Task: estimate the B3LYP-D4/C-PCM result for the second intermediate in B–O bond cleavage of B(OH)2-OB(OH)2 (B2O3 cluster model) by HF in water (3 further explicit waters, etchant at 1 mol/L, associative path; at this point: adduct).
Answer: B-O distance (bond to the leaving group) 1.647 Å, B-F distance (new bond) 1.400 Å and angle between the new bond and the bond to the leaving group 102 degrees

Q: What does r2SCAN+rVV10 give for the reaction Ga* + 3 HCl(g) + CO(g) → Ga vacancy holding 3 H + GaCl3(CO)(g) at a top Ga atom (originally bonded to 3 O) on bare β-Ga2O3(010) (1.37 nm² cell) (remark: not checked against measurements; the surface is metastable, as it has a lower form)?
A: The overall reaction energy per atom removed is -4.33 eV.

Q: What does r2SCAN+rVV10 give for Ba-doped m-HfO2 (P21/c), 3.12 cat% Ba, with 1.56% compensating O vacancies (stress-free, one quasi-random Hf31BaO63 cell) (remark: not checked against measurements)?
A: The energy relative to the polar Pca21 phase is -28.9 meV per formula unit.

Task: estimate the PBEsol on rescaled r2SCAN geometries result for mode I cleavage on (11-20) in hexagonal WC (No. 187) (WC-type structure, cut between atomic planes 1.46 Å apart, with W and C outermost on both sides) (remark: not checked against measurements; may be of another magnetic state).
Answer: relaxed work of separation (both faces together, in the 1×1 cell) 8.34 J/m², rigid work of separation (both faces together, unrelaxed) 9.38 J/m² and peak traction (in rigid separation, estimated at r2SCAN's peak opening) 71.7 GPa

Task: estimate the DFT-PBEsol result for H diffusing interstitially in C54 TiSi2 (No. 70) (path: the lowest for long-range travel along one line) (remark: a rival form or path lies close; not checked against measurements).
Answer: migration barrier at a hydrostatic volume change of -1.5% 0.454 eV, migration barrier at a hydrostatic volume change of +1.5% 0.428 eV, migration barrier at -2% biaxial strain in the (001) plane 0.513 eV, migration barrier at +2% biaxial strain in the (001) plane 0.381 eV, migration barrier at -1% strain under uniaxial stress along [100] 0.470 eV and migration barrier at +1% strain under uniaxial stress along [100] 0.413 eV

Q: What does DFT-r2SCAN give for an O atom (bonded to 3 In; 3.34 Å from the defect) at interstitial H (charge -1; as H on metal; nearest metals Ga at 1.6 Å, Zn at 1.7 Å, In at 3.3 Å, Ga at 3.4 Å and In at 3.4 Å) in a-InGaZnO4 at a low density of 5.24 g/cm³ (remark: not checked against measurements; a learned potential made the glass; usually not the lowest form at this charge; without the cell's charged background, about 0.2 eV higher per unit of positive charge; with the core hole its sign may differ)?
A: The initial-state O 1s binding-energy shift (relative to its element's mean in the defect-free film) is -0.31 eV and the initial-state O 1s binding-energy shift (relative to the same atom without the defect) is 0.02 eV.

Task: estimate the optB88-vdW//rev-vdW-DF2 result for the reaction Co(tmeda)* → Co(CH3N(CH2)CH2CH2N(CH3)CH3)* + H* on Si-terminated CoSi2(111) (tmeda: tetramethylethylenediamine) (remark: this method puts whole depositions too far uphill).
Answer: reaction energy (each species adsorbed separately) 0.20 eV

Task: estimate the scalar-relativistic r2SCAN result for a pair of neutral Ga and Lu atoms in vacuum (lowest electronic state found, the interaction energy over the bare nuclei's repulsion) (remark: not checked against measurements).
Answer: screening function (1.4 Å apart) 0.00126, screening function (1.5 Å apart) 0.000893, screening function (1.6 Å apart) 0.000628, screening function (1.8 Å apart) 0.000294, screening function (2 Å apart) 9.41e-05 and screening function (2.2 Å apart) -3.52e-05

Task: estimate the RPBE result for F at the coincidence interface of Rh(111) with TiN(001) (one solute atom per 1.00 nm², matched at 16:11 surface cells, rotated by 4.3°, TiN strained by 2.4% and -0.8%) (remark: the same calculation in r2SCAN missed its lab check; an idealized interface, with no sites tried inside the TiN).
Answer: Rice-Wang change in the work of separation per solute atom (negative if embrittling) (solute on the Rh fracture surface) -1.17 eV

Task: estimate the HSE06-D3(BJ)//r2SCAN+rVV10 with a CCSD(T) cluster correction result for the etch step (*Si)2SiF2 + F(g) → (*Si)SiF3 + *Si• (F• breaking the Si-Si back bond; once the site has reacted with 1 HF) on Si(111) whose top-layer Si atoms each carry one H (1.15 nm² cell) (remark: not checked against measurements; the path was followed in a higher electronic state).
Answer: reaction energy (from the separated reactants to the product) -4.01 eV

Task: estimate the a collision-limit estimate on PBE0-D3(BJ) result for the gas-phase reaction Co(SiCl3)(CO)4 → Co(SiCl3)(CO)3 + CO (remark: not checked against measurements; a ground state's spin is unsure).
Answer: log10 of an upper bound on the high-pressure rate constant in s⁻¹ (200 °C) 1.6, log10 of an upper bound on the high-pressure rate constant in s⁻¹ (300 °C) 4.6 and log10 of an upper bound on the high-pressure rate constant in s⁻¹ (400 °C) 6.7

Task: estimate the a collision-limit estimate on PBE0-D3(BJ) result for the gas-phase reaction Ti(NMe2) → Ti + NMe2 (remark: not checked against measurements; a ground state's spin is unsure).
Answer: log10 of an upper bound on the high-pressure rate constant in s⁻¹ (200 °C) -16.6, log10 of an upper bound on the high-pressure rate constant in s⁻¹ (300 °C) -10.7 and log10 of an upper bound on the high-pressure rate constant in s⁻¹ (400 °C) -6.7

Q: What does harmonic transition-state theory on optB88-vdW//rev-vdW-DF2 give for the elementary step NH2* + O* → NH* + OH* on Ru(10-11) (remark: the same calculation in rev-vdW-DF2 missed its lab check on barriers; the barrier may be too low, as DFT didn't follow the whole path)?
A: The log10 of the forward rate constant in s⁻¹ (200 °C, per site at unit coverages) is 4.2, the log10 of the forward rate constant in s⁻¹ (300 °C, per site at unit coverages) is 5.7, the log10 of the forward rate constant in s⁻¹ (400 °C, per site at unit coverages) is 6.7 and the log10 of the backward rate constant in s⁻¹ (300 °C, per site at unit coverages) is 5.2.

Q: What does rev-vdW-DF2 give for CHCCC on Mo(321) (remark: this method missed its lab check)?
A: The formation energy (against CH4(g) and H2(g)) is 3.55 eV.

Q: What does HSE06-D3//r2SCAN+rVV10 give for SiMe3(OEt) adsorbed on amorphous Si2N2O with 1.7 NH2, 3.4 OH and 3.4 NH per nm² (coverage 0.85 per nm², intact) (remark: not checked against measurements; one small patch, and a learned potential made the glass; the surface is metastable, as it has a lower form)?
A: The adsorption energy (negative if bound) is -0.89 eV.

Q: What does B2GP-PLYP-D3(BJ)//ωB97X-D3(BJ) give for the gas-phase dissociation Ru(OAc) → Ru + OAc (remark: not checked against measurements; an atom's spin-orbit lowering may be too small)?
A: The bond dissociation energy at 0 K is 3.61 eV.